GGA-PBEsol gives the band of the Si-O stretch of OH bonded to Hf and Si (one mode per cell) at the reacting site after the step Hf-O-H* + SiMe3(NMe2) → Hf-O-SiMe3* + HNMe2 (earlier: HfCl4 binds at O-H and loses Cl as HCl, then H2O replaces the grafted group's Cl with OH, releasing HCl (three times)) on OH-terminated α-cristobalite SiO2(101) with 4.9 single Si-OH groups per nm² (1.6 nm² cell) (remark: not checked against measurements; another conformer than in r2SCAN+rVV10; a dipole slope is far from the other methods'; the product may have lower forms; rough, from few k-points) an infrared band strength per cell, summed over the two in-plane axes of 55 km/mol.
r²SCAN + T-matrix and Boltzmann transport predicts that the Gd_C defect in 4H-SiC in P6_3mc (4H polytype, quasi-cubic (k) C site, charge +2, 1 unpaired electron, Gd relaxed off the site, no free-carrier scattering, 1e20 defects/cm³, 300 K, relaxation-time approximation) (remark: this method missed its lab check on dopants that give free carriers; the defect's scattering is probably a little low; leaves out scattering by the defect's spin or reorientation; may not be converged in the phonon mesh) has a frequency up to which the spectral thermal conductivity integrates to 50% of κ_lat of 2.6 THz and a Λph at 50% cumulative κph of 340 nm.